Calculated properties

aluminium nitride [P6_3mc], cleavage fracture on a (10-10) plane decorated with S_N substitutional defects, wurtzite, 1.62 S atoms/nm² (1 per 4 primitive surface cells), charge-neutral supercell, cleaved across an interlayer spacing of 1.79 Å, both faces terminated by Al and N / r²SCAN / traction (at a rigid opening of 0.25 Å): 34.9 GPa / traction (at a rigid opening of 0.45 Å): 40.3 GPa / traction (at a rigid opening of 0.65 Å): 37.6 GPa / traction (at a rigid opening of 0.9 Å): 30.2 GPa / traction (at a rigid opening of 1.4 Å): 15.4 GPa / traction (at a rigid opening of 2.2 Å): 4.34 GPa
amorphous oxide with a metal composition of In:Ga:Zn = 2:3:1, O atom (bonded to 1 In, 1 Ga and 1 Zn at 1.84 to 2.04 Å), melt-quench model no. 7, without defects / LAK on r2SCAN geometries (remark: such values missed their lab check; a learned potential made the glass) / quadrupole coupling C_Q of ¹⁷O: 4.18 MHz
parallel MgCl2-on-PtS2 heterobilayer sliding from the AbC AbC to the AbC BcA configuration, stacking written from the bottom layer up, anion sites capitalized, lattice mismatch fully accommodated by strain / DFT-LDA (remark: not checked against measurements) / peak interlayer shear stress (out of AbC AbC stacking): 302 MPa
clean Si(111)-(2×2) adatom reconstruction, neutral N atom on Si's site, 1.54 nm² simulation cell / r2SCAN+rVV10 / mean length of the N atom's bonds to the host (in the sixth atomic layer): 1.84 Å
Sc,H-codoped polar orthorhombic HfO2 (Pca2₁) with Sc on 3.12% of cation sites and H on 1.56% of anion sites, 0 GPa, one Hf31ScO63H quasirandom supercell, spatially uniform +P to −P switching, tetragonal pathway / GGA-PBEsol (remark: not checked against measurements) / switching barrier: 76.6 meV per formula unit / energy of the reversed state relative to the start, with the dopants left in place: 2.8 meV per formula unit / spontaneous polarization (half the charge switched along c): 53.2 μC/cm²
2H-MoSe2 (P63/mmc) with Ru on 4.17% of the Mo sites (6.7×10²⁰ cm⁻³), bulk layered crystal, periodic array of neutral dopants, at the undoped r2SCAN+rVV10 lattice, site symmetry mm2, no spin-orbit coupling / r2SCAN on r2SCAN+rVV10 geometries (remark: not checked against measurements; another form is close in energy, and other methods may prefer it) / energy of the conduction valley at 0.25 of the way from K to H relative to the band edge (undoped host): 0.179 eV / change on doping in the energy of the conduction valley at 0.25 of the way from K to H relative to the band edge: -0.016 eV / depth of the valence valley at K below the valence band edge (undoped host): 0.322 eV / change on doping in the depth of the valence valley at K below the valence band edge: -0.029 eV
(2×1)-reconstructed silicon (100) surface with one bromine atom bonded to each dimer atom, one impact of a neutral 25 eV Ar atom, polar angle 0°, aim offset 0.1 Å from the middle of the largest open gap between the top atoms, incoming line 1.90 Å from Si (1.2 Å below top) and 0.15 Å from Si (2.5 Å below top), 0 K substrate, depths below the host's highest atom, negative above it / r2SCAN molecular dynamics (remark: one trajectory, not a mean) / kinetic energy of the projectile (at 568 fs): 0.02 eV
hydroxylated α-cristobalite SiO2(101) (4.9 OH/nm², single silanols), etch step (*O)SiF3 + HF(g) + NH3(g) → *OH + NH3(g) + SiF4(g) (HF breaking the last Si-O back bond, with NH3 as the proton's relay), lateral cell size: 1.63 nm² / rev-vdW-DF2//r2SCAN+rVV10 (remark: r2SCAN+rVV10 missed its lab check on barriers; a barrierless path may exist; a higher saddle may lie on the way; a lower path may exist; the saddle covers only a later part of the step) / transition-state energy (relative to the separated reactants): -1.03 eV
(111) BaF2, reaction Ba(NH3)2* + 2 F* → Ba vacancy + BaF2(NH3)2(g) at a top Ba atom (originally bonded to 7 F), in-plane supercell area: 1.48 nm2 / r2SCAN+rVV10 (remark: not checked against measurements) / desorption energy of the etch product: 5.51 eV
sulfur substituting for silicon with added hydrogen close to the interface between SiO2 and Si(001), Si side of interface 1, d = 4.0 Å / HISS (remark: one site in one model; the same calculation in HSE06 missed its lab check) / transition level above valence band of Si (+1/0): 1.41 eV
hydroxylated anatase TiO2(001), with 4.7 terminal OH per nm², N atom (in H3N2; bonded to H and N, and to Ti of the surface; accepting an H bond from O) of the adsorbed product of the step OH* + N2H4 → NHNH2* + H2O, coverage 0.78 per nm² / PBEsol ΔSCF on r2SCAN+rVV10 geometries (remark: not checked against measurements; the real surface's full reconstruction is left out; the product may have lower forms) / core-level N 1s binding-energy shift (relative to N bonded to 2 H and N in gaseous N2H4): -1.19 eV
zinc-blende GaAs [F-43m], Na on Ga's site, net spin 1 μB at charge -1 and 0 μB at charge -2 / r²SCAN (remark: such values missed their lab check) / effective phonon energy (charge -1, along the -1/-2 configuration coordinate): 8 meV / relaxation energy (charge -2, from the geometry of charge -1): 0.19 eV / Huang Rhys factor (charge -2, from the geometry of charge -1): 18 / effective phonon energy (charge -2, along the -1/-2 configuration coordinate): 10 meV / emission width at 0 K (electron capture at charge -1): 0.10 eV
bare Pt(111), reaction NMe2* → NMe* + CH3* (ligand's decomposition on a metal; following HNMe2 → NMe2* + H), 1.07 nm² cell / RPBE//r2SCAN+rVV10 (remark: not checked against measurements; its electronic state is in doubt) / activation barrier (from the start of the path): 1.77 eV / reverse barrier: 1.79 eV
hydroxylated monoclinic ZrO2 (-111) facet with 4.5 μ-OH groups per nm², C atom (bonded to 3 H and C) of intact adsorbed BuOH, coverage 0.75 × 10¹⁴ cm⁻² / r2SCAN ΔSCF on r2SCAN+rVV10 geometries (remark: not checked against measurements; a bond of the surface opens) / core-level C 1s binding-energy shift (relative to C bonded to 3 H and C in gaseous BuOH): -0.66 eV / initial-state part of the C 1s shift (relative to C bonded to 3 H and C in gaseous BuOH): 0.52 eV / final-state (screening) part of the C 1s shift (relative to C bonded to 3 H and C in gaseous BuOH): -1.18 eV
adsorbate-free GaN(11-20), reaction AsH3(g) → AsH2* + H* (dissociative adsorption; AsH2 goes to the Ga atom and H to the N atom) at two bonded surface atoms (bare Ga and bare N), computational cell spanning 1.14 nm^2 / transition-state theory on rev-vdW-DF2//r2SCAN+rVV10 (remark: r2SCAN+rVV10 missed its lab check on barriers; a higher saddle may lie on the way) / log10 of the rate of crossing the barrier in s⁻¹ (from the gas at 1 Torr, per free site, 700 °C): 1.0 / log10 of the rate of crossing the barrier in s⁻¹ (from the gas at 1 Torr, per free site, 900 °C): 1.4 / log10 of the rate of crossing the barrier in s⁻¹ (from the gas at 1 Torr, per free site, 1100 °C): 1.8 / log10 of the rate constant of crossing the barrier in s⁻¹ (from the adsorbed state, 700 °C): 8.0 / log10 of the rate constant of crossing the barrier in s⁻¹ (from the adsorbed state, 900 °C): 8.9 / log10 of the rate constant of crossing the barrier in s⁻¹ (from the adsorbed state, 1100 °C): 9.5
bare ZnO(10-10) in the wurtzite structure, ordered monolayer of the amine C4H11N (R-NH2 → RNH2*, R = butyl), 3.98 molecules per square nanometre, with 2 in the computational cell / optB88-vdW on rev-vdW-DF2 geometries (remark: this kind of calculation missed its lab check; such changes were mostly too negative) / change in work function on coating (the step in the vacuum level, with no band bending): -2.47 eV